First-principles data

Ca<sub>5</sub>Se<sub>4</sub>Te (space group No. 87), (001) slab, d<sub>slab</sub> = 11.9 Å; DFT-PBEsol; ionization energy 4.8 eV
Ti12AgIn3 (space group P4/mmm), Si substituting for In (site 2 of 2), 1 in 6; vdW-DF-C09 (remark: doubtful: it includes the strain energy of another functional's geometry); substitution energy E<sub>sub</sub> -1.5 eV
La<sub>3</sub>SnO<sub>3</sub> (space group No. 12), In atom occupying a Sn lattice site (InSn), 1 out of 4; DFT (r2SCAN); unit cell dimension a 14.62 Å; unit-cell edge length b 4.012 Å; c 12.63 Å; average bond length at the dopant site (21 nearest neighbors) 3.879 Å; relative variation of the volume per atom -0.158 %
TiMo<sub>2</sub>CrN<sub>4</sub> (space group No. 8); DFT (r2SCAN); average DOS within approximately ±0.4 eV of the Fermi level 0.364 states/eV per atom; spin polarization near the Fermi level -3.73 %; largest local spin magnetic moment μ<sub>spin</sub> 2.304 Bohr magnetons
Ni<sub>5</sub>InSe (space group No. 123); DFT-PBEsol; average DOS within approximately ±0.4 eV of the Fermi level 0.601 states/eV per atom
Sr<sub>2</sub>AgZn (space group No. 123), neutral Zn monovacancy (VZn), 32 atoms per supercell; DFT (r2SCAN); average DOS within approximately ±0.4 eV of the Fermi level 0.743 states/eV per atom
MgZn<sub>3</sub>Se<sub>2</sub>Te<sub>2</sub> (space group No. 35); DFT-PBEsol; E<sub>f</sub> -0.6 eV atom⁻¹
Mg<sub>2</sub>SiO<sub>4</sub> (space group No. 227), Cd atom occupying a Mg lattice site (CdMg), 1 out of 16; DFT (r2SCAN); calculated largest spacing between adjacent energy levels near the Fermi level 5.060 eV; calculated highest occupied to lowest unoccupied eigenvalue gap 5.060 eV [observed: undoped Mg2SiO4 (forsterite, Pnma): band gap 8.4 eV (single crystal)]